Computed values

orthorhombic HgCuPbO4 (No. 74) was studied in r2SCAN+U, where its states at Fermi level with spin-orbit coupling equals 0.01 per eV per atom.
FeNi9Sb2 (P4/mmm) was studied in r2SCAN, where its states at Fermi level with spin-orbit coupling equals 0.79 per eV per atom.
Within r2SCAN, tetragonal Tl2Sc2Gd2O (No. 139) is found to have a states at Fermi level with spin-orbit coupling of 0.21 per eV per atom.
Within r2SCAN, LaPt2Zn4 (P42/mnm) is found to have a states at Fermi level with spin-orbit coupling of 0.40 per eV per atom and a cohesive energy with spin-orbit coupling of 3.58 eV/atom.
Within r2SCAN, hexagonal AuTi4AsN2 (No. 187) is found to have a states at Fermi level with spin-orbit coupling of 0.41 per eV per atom.
Within r2SCAN, cubic Zn2TiHf (No. 225) is found to have a states at Fermi level with spin-orbit coupling of 0.23 per eV per atom and a cohesive energy with spin-orbit coupling of 3.63 eV/atom.
triclinic Mn2H2I7 (No. 1) was studied in r2SCAN+U+rVV10, where its states at Fermi level with spin-orbit coupling equals 0.31 per eV per atom.
cubic ZnAuRhMg (No. 216) was studied in r2SCAN, where its states at Fermi level with spin-orbit coupling equals 0.56 per eV per atom.
orthorhombic OsMn2BiO8 (No. 65) was studied in r2SCAN+U, where its states at Fermi level with spin-orbit coupling equals 0.22 per eV per atom.
Within r2SCAN, tetragonal SnTiLa (No. 129) is found to have a states at Fermi level with spin-orbit coupling of 0.61 per eV per atom.
Within r2SCAN+rVV10, K2Pu2Cl7 (Cmmm) is found to have a states at Fermi level with spin-orbit coupling of 0.79 per eV per atom.
orthorhombic SnTl5Ca6 (No. 65) was studied in r2SCAN, where its states at Fermi level with spin-orbit coupling equals 0.47 per eV per atom.
cubic AuCo4Ta (No. 216) was studied in r2SCAN, where its states at Fermi level with spin-orbit coupling equals 1.03 per eV per atom.
monoclinic PtZn2Li3O6 (No. 12) was studied in r2SCAN, where its states at Fermi level with spin-orbit coupling equals 0.54 per eV per atom and its cohesive energy with spin-orbit coupling equals 4.03 eV/atom.
monoclinic SnIn2Sr8 (No. 12) was studied in r2SCAN, where its states at Fermi level with spin-orbit coupling equals 0.36 per eV per atom.
Sc5HfZn4 (P4/mmm) was studied in r2SCAN, where its states at Fermi level with spin-orbit coupling equals 0.82 per eV per atom and its cohesive energy with spin-orbit coupling equals 3.50 eV/atom.
Within r2SCAN, Ca2Ru2SnSi (P4mm) is found to have a states at Fermi level with spin-orbit coupling of 0.34 per eV per atom.
Within r2SCAN, monoclinic PdCePbS3 (No. 11) is found to have a states at Fermi level with spin-orbit coupling of 0.45 per eV per atom.
tetragonal AlZnPt2 (No. 139) was studied in r2SCAN, where its states at Fermi level with spin-orbit coupling equals 0.21 per eV per atom and its cohesive energy with spin-orbit coupling equals 4.66 eV/atom.
orthorhombic FeVTa (No. 74) was studied in r2SCAN, where its states at Fermi level with spin-orbit coupling equals 0.80 per eV per atom and its cohesive energy with spin-orbit coupling equals 5.71 eV/atom.
Within r2SCAN+rVV10, Ba5Sb2P (C2/c) is found to have a states at Fermi level with spin-orbit coupling of 0.04 per eV per atom.
rhombohedral CrPdTe3 (No. 148) was studied in r2SCAN, where its states at Fermi level with spin-orbit coupling equals 0.57 per eV per atom.
monoclinic Sn2In8Pd (No. 12) was studied in r2SCAN, where its states at Fermi level with spin-orbit coupling equals 0.39 per eV per atom.
Hf3NbAl2 (P-3m1) was studied in r2SCAN, where its states at Fermi level with spin-orbit coupling equals 0.83 per eV per atom and its cohesive energy with spin-orbit coupling equals 5.60 eV/atom.